Computed values

Task: estimate the B2GP-PLYP-D3(BJ)//ωB97X-D3(BJ) result for the gas-phase dissociative electron attachment e⁻ + (SiMe2O)3 → C6H17O3Si3⁻ (SMILES [CH2][Si]1(C)O[Si](C)(C)O[Si](C)(C)O1) + H (parent molecule: hexamethylcyclotrisiloxane) (remark: not checked against measurements).
Answer: 0 K thermochemical threshold energy 3.00 eV

Q: What does B2GP-PLYP-D3(BJ)//ωB97X-D3(BJ) give for GaH3⁻ formation through loss of neutral C2H4 in DEA to gaseous GaH3(C2H4) (remark: not checked against measurements)?
A: The 0 K thermochemical threshold energy is 0.13 eV.

Q: What does B2GP-PLYP-D3(BJ)//ωB97X-D3(BJ) give for the gas-phase dissociative ionization e⁻ + CClI → CI + Cl⁺ + 2 e⁻ (remark: this method's mean absolute error is over its lab check's limit)?
A: The 0 K thermochemical threshold energy is 16.21 eV.

Q: What does PBE0-D3(BJ)//ωB97X-D3(BJ) give for the gas-phase dissociative ionization e⁻ + SiH2(NEt2)2 → SiH2(NEt2)⁺ + NEt2 + 2 e⁻ (remark: not checked against measurements)?
A: The 0 K thermochemical threshold energy is 9.93 eV.

Task: estimate the B2GP-PLYP-D3(BJ)//ωB97X-D3(BJ) result for the gas-phase dissociative electron attachment e⁻ + InMe2(iBu) → InMe2⁻ + iBu (remark: not checked against measurements).
Answer: 0 K thermochemical threshold energy 1.32 eV

Q: What does PBE0-D3(BJ)//ωB97X-D3(BJ) give for the reaction Mg(OH)(g) + e⁻ → Mg(g) + OH⁺(g) + 2e⁻ (remark: not checked against measurements)?
A: The 0 K thermochemical threshold energy is 15.96 eV.

Task: estimate the B2GP-PLYP-D3(BJ)//ωB97X-D3(BJ) result for the gas-phase ion-pair formation e⁻ + n-Si4H10 → SiH3SiHSiH2SiH3⁺ + H⁻ + e⁻ (parent molecule: tetrasilane) (remark: not checked against measurements).
Answer: 0 K thermochemical threshold energy 9.71 eV

Q: What does ωB97M-V//ωB97X-D3(BJ) give for the gas-phase electron-impact dissociative ionization SF3 + e⁻ → F⁺ + SF2 + 2e⁻ (remark: not checked against measurements)?
A: The 0 K thermochemical threshold energy is 19.88 eV.

Task: estimate the CCSD(T)//ωB97X-D3(BJ) result for e + TiF3(NH2) → F + TiF2(NH2)+ + 2e (dissociative ionization, gas phase) (remark: not checked against measurements).
Answer: 0 K thermochemical threshold energy 13.94 eV

Q: What does r2SCAN-D4//ωB97X-D3(BJ) give for the gas-phase dissociative ionization e⁻ + WOCl4(NCMe) → WOCl4 + MeCN⁺ + 2 e⁻ (NCMe: acetonitrile) (remark: not checked against measurements)?
A: The 0 K thermochemical threshold energy is 12.35 eV.

Task: estimate the r2SCAN-D4//ωB97X-D3(BJ) result for the gas-phase dissociative ionization e⁻ + SiCl3(OAc) → SiCl2(OAc) + Cl⁺ + 2 e⁻ (remark: not checked against measurements).
Answer: 0 K thermochemical threshold energy 17.65 eV

Task: estimate the r2SCAN-D4//ωB97X-D3(BJ) result for the gas-phase dissociative ionization e⁻ + RhCp(C2H4)(CO) → Rh(C2H4)(CO) + Cp⁺ + 2 e⁻ (remark: not checked against measurements).
Answer: 0 K thermochemical threshold energy 11.78 eV